Formula & Space group & Case & Method & Remark & ΔE_sub [eV] \\
\hline
ordered Hf0.5Zr0.5N & P4/mmm & B at the N position (BN) (next to 2 Hf and 4 Zr), 1/16 substitution & PET-OMat-S (machine-learned potential) & - & 2.22 \\
CaPbS2 & R-3m & As substituting for S, 1 in 14 & PBEsol & - & 2.51 \\
HfTiS4 & P-3m1 & Sn substituting for Ti, 1 in 4 & r2SCAN+D3(BJ) & - & 3.36 \\
Li2SrGeS4 & I-42m & Ga substituting for Ge, under +0.8% of biaxial strain in the (001) plane, 1 in 4 & LDA & - & 0.79 \\
Al4 Cu1 Pt3 & R3 & In at the Al position (InAl) (next to 1 Cu and 6 Pt), 1/16 substitution & PBEsol & - & 1.52 \\
alpha-Si3N4 & P31c & S substituting for N (site 4 of 4), 1 in 16 & PBE & doubtful: it includes the strain energy of another functional's geometry & 4.58 \\
Fe1 Ni2 & I4/mmm & Pt at the Fe position (PtFe), 1/9 substitution & r2SCAN & doubtful: it includes the strain energy of another functional's geometry & -0.32 \\
beta-cristobalite silicon dioxide & I-42d & F at the O position (FO), 1/16 substitution & SevenNet-0 (machine-learned potential) & - & 2.50 \\
Ge2 Ni1 Pd2 Ru1 & P-4m2 & Mn at the Ru position (MnRu), 1/4 substitution & r2SCAN & doubtful: it includes the strain energy of another functional's geometry & -0.70 \\
Ag1 S3 Ta1 & Cmcm & Nb at the Ta position (NbTa), 1/6 substitution & r2SCAN & - & 0.01 \\
chalcopyrite copper indium disulfide & I-42d & Ag at the Cu position (AgCu), 1/8 substitution & PBEsol & - & 0.42 \\
InAlAsSb & P3m1 & Te substituting for Sb, 1 in 9 & r2SCAN & doubtful: it includes the strain energy of another functional's geometry & 0.13 \\
C2 Hf1 Si1 & P3m1 & La at the Hf position (LaHf) (site 3 of 3), 1/12 substitution & rSCAN & doubtful: it includes the strain energy of another functional's geometry & 3.02 \\
Sb3AsSe3 & R3m & S substituting for As, 1 in 4 & SCAN & doubtful: it includes the strain energy of another functional's geometry & 1.49 \\
As2 O6 Pb1 & P-31m & Ge at the As position (GeAs), 1/6 substitution & SevenNet-l3i5 (machine-learned potential) & - & -0.46 \\
Se4 Sn1 Zr1 & P2/m & Bi at the Sn position (BiSn), 1/4 substitution & r2SCAN & doubtful: it includes the strain energy of another functional's geometry & 0.39 \\
Ag1 Sc1 Sn1 & P31m & Al at the Sn position (AlSn) (next to 6 Ag and 3 Sc), 1/9 substitution & MACE-MPA-0 (machine-learned potential) & - & 0.11 \\
4H-SiC & P63mc & B substituting for C (site 1 of 2), under -1.6% of biaxial strain in the (0001) plane, 1 in 16 & PET-OMat-S (machine-learned potential) & - & 2.17 \\
ordered ZnSe0.25S0.75 & P-43m & Fe at the Zn position (FeZn), 1/16 substitution & PBEsol & - & 1.62 \\
ZrTiPd2Si4 & Pm & Bi substituting for Si (site 1 of 4), 1 in 16 & PBEsol & - & 1.95 \\
MgCdZn4O6 & P3m1 & Al substituting for Zn (site 4 of 4), 1 in 12 & PBE+D3 & doubtful: it includes the strain energy of another functional's geometry & -3.26 \\
Bi1 Ga1 In2 P2 & P3m1 & Si at the Bi position (SiBi), 1/4 substitution & LDA & doubtful: it includes the strain energy of another functional's geometry & -0.09 \\
zinc silicon nitride & R3m & Ga at the Si position (GaSi), 1/7 substitution & rev-vdW-DF2 & doubtful: it includes the strain energy of another functional's geometry & 0.92 \\
Y2Te5 & P21/m & Se substituting for Te (site 4 of 5), 1 in 20 & PBE+D3(BJ) & - & -0.39 \\
W3MoSSe7 & P3m1 & Bi substituting for W (site 3 of 3), 1 in 9 & LDA & doubtful: it includes the strain energy of another functional's geometry & 5.06 \\
gallium(III) phosphide & P3m1 & Te at the P position (TeP), 1/18 substitution & MACE-MPA-0 (machine-learned potential) & - & 0.36 \\
aluminium arsenide & I-4m2 & Se at the As position (SeAs), -1% (001) epitaxial strain, dopant fraction 1/27 & TPSS & doubtful: it includes the strain energy of another functional's geometry & 0.28 \\
C40 chromium disilicide & - & Re at the Cr position (ReCr), 1/9 substitution & SevenNet-l3i5 (machine-learned potential) & - & 0.38 \\
Al3 As1 N1 P1 & Imm2 & Ge at the Al position (GeAl) (site 1 of 3), 1/15 substitution & TPSS & doubtful: it includes the strain energy of another functional's geometry & 1.55 \\
Al2 Co1 Ru1 & Fm-3m & Cd at the Al position (CdAl), 1/16 substitution & SevenNet-l3i5 (machine-learned potential) & - & 2.99 \\
Ge1 Si1 W1 & I4mm & Ga at the Ge position (GaGe), 1/9 substitution & rev-vdW-DF2 & doubtful: it includes the strain energy of another functional's geometry & -0.36 \\
La2Sb & I4/mmm & Bi substituting for Sb, 1 in 10 & MACE-MPA-0 (machine-learned potential) & - & 0.49 \\